Computed values

- O vacancy near the interface of SiO2 on a Si0.5Ge0.5(001) layer strained to the Si lattice, 5.7 Å into the amorphous SiO2 from interface 1, total charge +1, reaction: Si-H-Si → Si-Si + H on a nearby anion: DFT-r2SCAN (remark: one path at one site in one model; the products have a lower arrangement; not checked against measurements) activation energy for the reverse reaction, E_a,r 1.43 eV, reaction energy, ΔE 1.04 eV
- hydrogen loss from adsorbed CH3CH2OH (CH3CH2OH* → CH2CH2OH* + H*) on the Rh(111) slab carrying 1.9 preadsorbed C5H4Me groups per nm², cell cross-section 1.57 nm^2: RPBE//rev-vdW-DF2 (remark: not checked against measurements) surface reaction energy ΔE, each adsorbate in its own cell 0.45 eV
- amorphous In-Ga-Zn oxide (In:Ga:Zn = 1:2:1), Ga atom (with a share of the trapped electrons; neighbours O at 1.84, 1.89 and 1.91 Å; nearest metal In at 2.85 Å; 1.7 Å from the defect) at an O vacancy (charge 0; the missing O was bonded to 1 In, 1 Ga and 1 Zn; nearest metals Ga at 1.7 Å, In at 1.8 Å, Zn at 1.9 Å, Ga at 3.7 Å and In at 4.0 Å): LAK ΔSCF on r²SCAN geometries (remark: not checked against measurements; a learned potential made the glass) Ga 2p core-level shift (CLS) from the mean Ga binding energy in the pristine film -0.13 eV
- zinc-blende AlAs (F-43m, #216), O-for-As substitution complexed with a H interstitial defect (O_As–H_i), charge +2, atom: Al with 1 O at 1.93 Å and 3 As at 2.42 to 2.52 Å, 1.9 Å from the defect: DFT-r2SCAN ground-state Bader charge of Al 2.10 e, Δq_Bader(Al) relative to the pristine bulk 0.11 e
- cation–anion codoped Pca2₁ Hf0.5Zr0.5O2 (Y on 3.12% of cation sites, H on 1.56% of anion sites), cell and ions relaxed to zero stress, single Zr16Hf15YO63H SQS cell: r²SCAN+rVV10 average bond length of Zr 2.145 Å
- the gas-phase dissociative ionization e⁻ + HfCl2(NMe2)2 → HfCl2(NMe2) + NMe2⁺ (rearranged) + 2 e⁻: ωB97M-V//ωB97X-D3(BJ) (remark: not checked against measurements) minimum energy thermochemically required for the reaction at 0 K 9.91 eV
- B1 MgO, Au interstitial defect (Au_i), in the most stable geometry along its diffusion pathway: DFT-PBEsol (remark: not checked against measurements) lowest principal elastic dipole moment at charge +1 and E_F = E_v (positive sign: defect expands the lattice) 24.7 eV, intermediate principal value of the force dipole tensor (elastic dipole, positive for dilation of the crystal) in the +1 charge state, E_F at the valence band top 36.1 eV, elastic dipole tensor, max. principal value (q = +1, E_F at VBM, > 0 for expansion) 43.1 eV
- S migration toward the interior of Ti5Si3 at its Si/Ti-terminated (0001) facet, 2.1 S/nm², most stable site at depth ≤ 2.15 Å → most stable site at 2.15–4.3 Å depth: BEEF-vdW + harmonic transition-state theory on rescaled rev-vdW-DF2 geometries and vibrations (remark: not checked against measurements) log10 k (k in s⁻¹) at 200 °C -24.8, log10 k (k in s⁻¹) at 300 °C -18.2, log10 k (k in s⁻¹) at 400 °C -13.6